Simulation summary

1. monoclinic K₂ReBr₄Cl₂ in C2/m, No. 12: r2SCAN+rVV10 shifted to the HSE06 gap refractive index at 589 nm nearly normal to the bc plane 1.96, n(589 nm) at 28° from c 2.05, n(589 nm) at 27° from the b axis 2.07
2. rhombohedral KScS₂ in R3̄m, No. 166: r2SCAN shifted to the HSE06 gap ordinary refractive index at 589 nm 2.42, nc(589 nm) 2.23
3. tetragonal AuF₂ in I4/mcm, No. 140: r2SCAN shifted to the HSE06 gap+SOC ordinary refractive index at 589 nm 3.37, nc(589 nm) 4.15
4. monoclinic LiAc₂SbO₆ in C2/m, No. 12: r2SCAN shifted to the HSE06 gap refractive index at 589 nm nearly normal to the bc plane 2.00, refractive index at 589 nm for light polarized along b 2.00, n(589 nm) at 5° from c 2.02
5. monoclinic PSe in C2/m, No. 12: r2SCAN+rVV10 shifted to the HSE06 gap nc(589 nm) 2.49, refractive index at 589 nm normal to the bc plane 3.01, refractive index at 589 nm for light polarized along b 3.26
6. CeNbN3 in P21/m: r2SCAN shifted to the HSE06 gap real part of the refractive index at 589 nm with the electric field 43° off the a axis 3.45, n(589 nm) at 28° from c 3.70, refractive index at 589 nm for light polarized along b 3.86
7. triclinic C₁₃H₁₈N₂O₂S in P1̄, No. 2: r2SCAN+rVV10 shifted to the HSE06 gap n(589 nm) at 43° from c 1.70, real part of the refractive index at 589 nm with the electric field 35° off the a axis 1.77, n(589 nm) at 16° from the b axis 1.80
8. orthorhombic NbVO₅ in Pnma, No. 62: r2SCAN shifted to the HSE06 gap refractive index n along [100] at λ = 589 nm 2.23, refractive index at 589 nm for light polarized along b 2.24, nc(589 nm) 2.22
9. hexagonal SrAs in P6̄m2, No. 187: r2SCAN+rVV10 shifted to the HSE06 gap ordinary refractive index at 589 nm 2.70, nc(589 nm) 5.63
10. monoclinic C₆H₇N₃O₂ in P2₁/c, No. 14: r2SCAN+rVV10 shifted to the HSE06 gap real part of the refractive index at 589 nm with the electric field 20° off the a axis 1.86, refractive index at 589 nm for light polarized along b 2.09, n(589 nm) at 35° from c 2.64
11. C10H12IN3O6S in P21/m: r2SCAN+rVV10 shifted to the HSE06 gap refractive index at 589 nm for light polarized along b 1.64, real part of the refractive index at 589 nm with the electric field 36° off the a axis 1.96, n(589 nm) at 18° from c 2.15
12. rhombohedral NaLuS₂ in R3̄m, No. 166: r2SCAN shifted to the HSE06 gap ordinary refractive index at 589 nm 2.36, nc(589 nm) 2.22